Calculated properties

ZrB2 in P6/mmm, O migration by the interstitial mechanism, in the fastest direction, within the (001) plane, under 1 bar of O2, as if the solution stayed dilute and no compound formed by r²SCAN + harmonic transition-state theory (remark: not checked against measurements) -> log10 of the permeability in atoms/(m s) (100 °C) -15.0, log10 of the permeability in atoms/(m s) (400 °C) -0.6, log10 of the permeability in atoms/(m s) (800 °C) 6.2
Nb in No. 229, F_i diffusion, exposed to F2 at 1 bar, extrapolated from infinite dilution, ignoring compound formation by r²SCAN+rVV10 + harmonic transition-state theory on rescaled r²SCAN geometries and vibrations (remark: not checked against measurements; beyond the dilute limit, so only a formal value) -> log10 of the permeability in atoms/(m s) (100 °C) 41.9, log10 of the permeability in atoms/(m s) (400 °C) 31.3, log10 of the permeability in atoms/(m s) (800 °C) 26.4
TaSi2 in P6222, O migration by the interstitial mechanism, in the fastest direction, within the (001) plane, under 1 bar of O2, as if the solution stayed dilute and no compound formed by PBEsol + harmonic transition-state theory on rescaled r²SCAN geometries and vibrations (remark: not checked against measurements; reaching this path from the most stable site may cost more) -> log10 of the permeability in atoms/(m s) (100 °C) 11.8, log10 of the permeability in atoms/(m s) (400 °C) 14.4, log10 of the permeability in atoms/(m s) (800 °C) 15.7
W2C in No. 162, N_i diffusion, N on the C site with that C atom displaced, fastest direction, in the (001) plane, 1 bar N2, dilute limit, no compound formation by r²SCAN + harmonic transition-state theory (remark: not checked against measurements; the lowest interstitial has a host atom off its site, which may take a high barrier to reach; in the undisturbed crystal it would dissolve less, bind to vacancies more strongly and perhaps move faster; one saddle of the network is mostly a move of host atoms, with an assumed prefactor; reaching this path from the most stable site may cost more) -> log10 of the permeability in atoms/(m s) (100 °C) -8.9, log10 of the permeability in atoms/(m s) (400 °C) 2.7, log10 of the permeability in atoms/(m s) (800 °C) 8.2
OsAl in Pm-3m, I migration by the interstitial mechanism, at rest I takes a site of Al and pushes that atom out, under 1 bar of I2, as if the solution stayed dilute and no compound formed by r²SCAN+rVV10 + harmonic transition-state theory on rescaled r²SCAN geometries and vibrations (remark: not checked against measurements; the lowest interstitial has a host atom off its site, which may take a high barrier to reach; the small cell strains the interstitial, raising its energy; the small cell strains the saddle, raising its energy; one saddle of the network is mostly a move of host atoms, with an assumed prefactor; reaching this path from the most stable site may cost more) -> log10 of the permeability in atoms/(m s) (100 °C) -137.9, log10 of the permeability in atoms/(m s) (400 °C) -68.9, log10 of the permeability in atoms/(m s) (800 °C) -36.9
Ta5N6 in P63/mcm, F migration by the interstitial mechanism, in the fastest direction, along [001], under 1 bar of F2, as if the solution stayed dilute and no compound formed by PBEsol + harmonic transition-state theory on rescaled r²SCAN geometries and vibrations (remark: not checked against measurements; the real crystal is probably full of vacancies, unlike this ideal one; one saddle of the network is mostly a move of host atoms, with an assumed prefactor) -> log10 of the permeability in atoms/(m s) (100 °C) -18.1, log10 of the permeability in atoms/(m s) (400 °C) -2.3, log10 of the permeability in atoms/(m s) (800 °C) 5.1
WSi2 in No. 139, H_i diffusion, over-barrier hopping only, fastest axis, (001) in-plane, in H2 at 1 bar, treated as a dilute solid solution with no compound precipitating by PBEsol + harmonic transition-state theory on rescaled r²SCAN geometries and vibrations (remark: not checked against measurements) -> log10 of the permeability in atoms/(m s) (100 °C) -2.9, log10 of the permeability in atoms/(m s) (400 °C) 7.1, log10 of the permeability in atoms/(m s) (800 °C) 11.6
RuO2 in No. 136, N_i diffusion, N on the O sublattice in equilibrium, displaced O ejected, ambient 1 bar NH3 plus 1 bar H2, dilute-limit, compound formation neglected by r²SCAN + harmonic transition-state theory (remark: not checked against measurements; run without spin, though r2SCAN would give the crystal moments) -> log10 of the permeability in atoms/(m s) (100 °C) -56.7, log10 of the permeability in atoms/(m s) (400 °C) -20.7, log10 of the permeability in atoms/(m s) (800 °C) -3.7
V2AlC in No. 194, N_i diffusion, along the fastest axis, parallel to the (001) plane, NH3 and H2 partial pressures of 1 bar each, dilute-solution approximation, compound formation neglected by PBEsol + harmonic transition-state theory on rescaled r²SCAN geometries and vibrations (remark: not checked against measurements; one saddle of the network is mostly a move of host atoms, with an assumed prefactor; beyond the dilute limit, so only a formal value) -> log10 of the permeability in atoms/(m s) (100 °C) -4.3, log10 of the permeability in atoms/(m s) (400 °C) 8.1, log10 of the permeability in atoms/(m s) (800 °C) 14.0
TiC in No. 225, Ar_i diffusion, ground state Ar on a C site with the C atom pushed out, 1 bar Ar, dilute limit, no compound formation by PBEsol + harmonic transition-state theory on rescaled r²SCAN geometries and vibrations (remark: not checked against measurements; the lowest interstitial has a host atom off its site, which may take a high barrier to reach; the small cell strains the saddle, raising its energy; a lower path may have been missed) -> log10 of the permeability in atoms/(m s) (100 °C) -172.1, log10 of the permeability in atoms/(m s) (400 °C) -88.0, log10 of the permeability in atoms/(m s) (800 °C) -48.9
MoN in No. 62, S_i diffusion, S on the N site with that atom kicked out in the ground state, along the fastest diffusion direction, [010], at 1 bar S2, assuming a dilute solution and no compound formation by r²SCAN+rVV10 + harmonic transition-state theory on rescaled r²SCAN geometries and vibrations (remark: not checked against measurements; the defect's cell may have distorted, which slightly raises its energy; the small cell strains the interstitial, raising its energy; the barrier along one axis is at rougher settings; a lower path may have been missed) -> log10 of the permeability in atoms/(m s) (100 °C) -90.3, log10 of the permeability in atoms/(m s) (400 °C) -42.5, log10 of the permeability in atoms/(m s) (800 °C) -20.3
NiSi in No. 62, P_i diffusion, P on the Si site with that atom kicked out in the ground state, along the fastest diffusion direction, [010], at 1 bar P2, assuming a dilute solution and no compound formation by PBEsol + harmonic transition-state theory on rescaled r²SCAN geometries and vibrations (remark: not checked against measurements; the lowest interstitial has a host atom off its site, which may take a high barrier to reach; in the undisturbed crystal it would dissolve less, bind to vacancies much more strongly and perhaps move faster; one saddle of the network is mostly a move of host atoms, with an assumed prefactor; reaching this path from the most stable site may cost more) -> log10 of the permeability in atoms/(m s) (100 °C) -22.1, log10 of the permeability in atoms/(m s) (400 °C) -4.7, log10 of the permeability in atoms/(m s) (800 °C) 3.5
Zr in No. 194, B_i diffusion, along the fastest axis, parallel to the (001) plane, B2H6 and H2 partial pressures of 1 bar each, dilute-solution approximation, compound formation neglected by r²SCAN+rVV10 + harmonic transition-state theory on rescaled r²SCAN geometries and vibrations (remark: the same calculation in r2SCAN missed its lab check on diffusivities; beyond the dilute limit, so only a formal value) -> log10 of the permeability in atoms/(m s) (100 °C) 18.2, log10 of the permeability in atoms/(m s) (400 °C) 22.7, log10 of the permeability in atoms/(m s) (800 °C) 24.9